amorphous In-Ga-Zn oxide (In:Ga:Zn = 4:1:1), O atom (bonded to 2 In and 1 Ga at 1.85 to 2.49 Å), defect-free, quenched sample 7 / r²SCAN (remark: such values missed their lab check; a learned potential made the glass) / ¹⁷O quadrupole coupling constant (C_Q) 4.18 MHz / quadrupolar asymmetry 0.37
a-In-Ga-O (cation ratio In:Ga = 1:2), O atom (bonded to 3 In and 1 Ga at 1.91 to 2.21 Å), melt-quench model no. 5, without defects / HSE06 on r2SCAN geometries (remark: such values missed their lab check; a learned potential made the glass) / ¹⁷O quadrupole coupling constant (C_Q) 1.45 MHz
a-Ga-Zn-O (cation ratio Ga:Zn = 2:1), O atom (bonded to 1 Ga and 2 Zn; 2.95 Å from the defect) at an O vacancy (charge +2; the missing O was bonded to 2 Ga and 2 Zn; nearest metals Ga at 2.2 Å, Zn at 2.4 Å, Ga at 2.4 Å, Zn at 2.7 Å and Zn at 2.8 Å) / r²SCAN (remark: such values missed their lab check; a learned potential made the glass) / ¹⁷O quadrupole coupling constant (C_Q) 4.30 MHz / quadrupolar asymmetry 0.79
a-In-Ga-O (cation ratio In:Ga = 1:5), O atom (bonded to 3 Ga at 1.90 to 1.95 Å), melt-quench model no. 3, without defects / HSE06 on r2SCAN geometries (remark: such values missed their lab check; a learned potential made the glass) / ¹⁷O quadrupole coupling constant (C_Q) 6.75 MHz
a-InGaZnO (In:Ga:Zn = 2:3:1), O atom (bonded to 1 In, 1 Ga and 1 Zn; 3.83 Å from the defect) at an O vacancy (charge 0; the missing O was bonded to 2 In and 1 Ga; nearest metals Ga at 1.5 Å, In at 1.7 Å, In at 2.5 Å, Ga at 2.8 Å and Zn at 3.1 Å) / HSE06 on r2SCAN geometries (remark: such values missed their lab check; a learned potential made the glass) / ¹⁷O quadrupole coupling constant (C_Q) -5.62 MHz
amorphous In-Zn oxide (In:Zn = 1:2), O atom (bonded to 2 In and 2 Zn; to 2 In and 3 Zn without the defect; 3.30 Å from the defect) at an O vacancy (charge 0; the missing O was bonded to 1 In and 3 Zn; nearest metals Zn at 1.7 Å, In at 2.4 Å, Zn at 2.4 Å, Zn at 2.7 Å and Zn at 3.0 Å) / HSE06 on r2SCAN geometries (remark: such values missed their lab check; a learned potential made the glass) / ¹⁷O quadrupole coupling constant (C_Q) 1.94 MHz
a-In-Zn-O (cation ratio In:Zn = 1:5), O atom (bonded to 2 In and 2 Zn; 2.89 Å from the defect) at an O vacancy holding two H (charge +2; as one H on metal and a hydroxyl; the missing O was bonded to 2 In and 2 Zn; nearest metals Zn at 1.8 Å, In at 2.4 Å, In at 2.4 Å, Zn at 2.8 Å and Zn at 3.6 Å) / r²SCAN (remark: such values missed their lab check; a learned potential made the glass) / ¹⁷O quadrupole coupling constant (C_Q) 2.34 MHz / quadrupolar asymmetry 0.40
a-In-Ga-O (cation ratio In:Ga = 1:1), O atom (bonded to 2 In and 1 Ga; 2.14 Å from the defect) at two interstitial H from a split H2 (charge 0; as one H on metal and a hydroxyl; the metals nearest to either H are In at 1.8 Å, Ga at 2.3 Å, In at 2.7 Å, In at 2.7 Å and In at 2.8 Å) / r²SCAN (remark: such values missed their lab check; a learned potential made the glass) / ¹⁷O quadrupole coupling constant (C_Q) 4.02 MHz / quadrupolar asymmetry 0.48